| Compound | Symmetry | Case | Theory | Remark | Result |
|---|---|---|---|---|---|
| otherwise clean Si(001)-(2×1) with rebonded SB step edges | - | reaction CH3* + H* → CH4(g) (recombinative desorption) at the two atoms of the upper terrace's last dimer (Si-CH3 and Ge-H), A = 4.73 nm² per surface cell | RPBE//r2SCAN+rVV10 | not checked against measurements; a structure isn't fully relaxed; its electronic state is in doubt; the steps were kept buckled, though a level form with spins is lower in some methods | reaction energy (to the adsorbed products, before desorption) 1.09 eV |
| HfZrO4 | Pc | Fe on Hf's site, polar orthorhombic phase, Hf and Zr in alternate (001) planes, charge +2, spin 2, about C1 symmetry, nucleus: Fe with 6 O at 1.79 to 1.94 Å, part of the defect and with the most spin | HSE06 hybrid DFT | transition-metal guests' couplings missed their lab check; a lower, rearranged state exists; the ground state is unsure; the orbital term is left out, and may be large | isotropic ⁵⁷Fe hyperfine coupling a -11.7 MHz; axial ⁵⁷Fe hyperfine coupling b (A∥ = a + 2b) -0.79 MHz |
| organosilica glass (SiCOH) with equimolar CH3 and Si (model composition Si22C22O33H66) | - | reaction Si-CH3 + H2 → Si-H + CH4 of one molecule with one Si-CH3 bond, scission of one 1.85 Å bond chosen for its low-energy product, with 3 O and 1 C around the attacked silicon and 3 H and 1 Si around the leaving carbon, whose other bonds lie 110°, 110° and 113° from it | r2SCAN+rVV10 | not checked against measurements; the glass is a bond-switching model | energy of the molecule beside the bond before it reacts (relative to the free gas and the empty glass) 0.03 eV |
| a-InGaZnO4 (low density, 5.53 g/cc) | - | O atom (bonded to 1 In, 1 Ga and 1 Zn; 2.49 Å from the defect) at an O vacancy holding two H (charge 0; as two H on metals; the missing O was bonded to 1 Ga and 2 Zn; nearest metals Zn at 1.7 Å, Ga at 2.2 Å, Zn at 2.6 Å, Zn at 3.3 Å and Ga at 3.7 Å) | r2SCAN meta-GGA | not checked against measurements; a learned potential made the glass; includes a lasting rearrangement of the glass; with the core hole its sign may differ | initial-state O 1s binding-energy shift (relative to its element's mean in the defect-free film) 0.21 eV; initial-state O 1s binding-energy shift (relative to the same atom without the defect) 0.33 eV |
| second transition state in the aqueous cleavage of the Si-O bond of Si(C(CH3)3)(OH)2-OSiH3 (a cluster model of a low-k film or a silane's monolayer) by F⁻ | - | 3 further explicit waters, etchant at 1 mol/L, associative path; at this point: Si-O breaks | B3LYP-D4/C-PCM | - | Si-O distance (bond to the leaving group) 2.272 Å; magnitude of the imaginary frequency 168 cm-1 |
| dissociation of SiClN(C(CH3)(NCH3))(CH3)* into Me-amd* and SiCl* on Ru/Si-terminated RuSi(110) (CsCl structure) | - | Me-amd: N,N'-dimethylacetamidinate | r2SCAN+rVV10//rev-vdW-DF2 | the same calculation in rev-vdW-DF2 missed its lab check | activation barrier from the adsorbed reactant 0.47 eV |
| amorphous Ga2O3 with one O atom replaced by F | - | on a threefold-coordinated O site with Ga neighbors at 1.86, 1.86 and 1.91 Å in the pristine host | HSE06 hybrid DFT | a learned potential made the glass; not checked against measurements; one site in one model; includes a lasting rearrangement of the glass | transition level below conduction band (+1/-1) 0.38 eV |
| F atom transfer from adsorbed SiCl2F2 to the Si-terminated C54-TiSi2(111) surface, leaving SiCl2F* | - | - | harmonic transition-state theory on RPBE//rev-vdW-DF2 | DFT didn't follow the whole path | log10 of the backward rate constant in s⁻¹ (300 °C, per site at unit coverages) 3.2; log10 of the reaction probability per collision from the gas (300 °C) -14.4 |
| CH3C(O)CHC(CH2)O(ads) → CH3CCHC(CH2)O(ads) + O(ads) on Si-terminated NiSi2(111) | - | - | optB88-vdW//rev-vdW-DF2 | the same calculation in rev-vdW-DF2 missed its lab check | activation barrier from the adsorbed reactant 0.98 eV |
| interstitial hydrogen at the coincidence interface joining the (110) face of tetragonal MoSi2 to the nitrogen-terminated (0001) face of TaN in the WC structure | - | 1 solute per 0.71 nm², 4:9 surface unit cell match, twist angle 0.1°, TaN strain 2.8% and 2.5% | DFT (PBEsol) | the same calculation in r2SCAN missed its lab check; an idealized interface, with no sites tried inside the TaN; the fracture surfaces are metastable | Rice-Wang change in the work of separation per solute atom (negative if embrittling) (solute on the TaN fracture surface) -0.56 eV |
| formation of W(OH)2Cl2 from WO2Cl2 and H2 via gas-phase addition | - | - | ωB97X-D3(BJ) | - | reaction entropy at 298 K and 1 bar -84.2 J/(mol K); zero-point contribution to the reaction enthalpy 25.2 kJ/mol |
| cyclo[CH2CH2CH2CH2CH2CH2CH2CH2] surface species on ruthenium (0001) | - | - | optB88-vdW//rev-vdW-DF2 | the same calculation in rev-vdW-DF2 missed its lab check on binding energies | harmonic free energy of adsorption at 10 Pa (200 °C) 0.25 eV; harmonic free energy of adsorption at 10 Pa (300 °C) 0.51 eV; harmonic free energy of adsorption at 10 Pa (400 °C) 0.76 eV |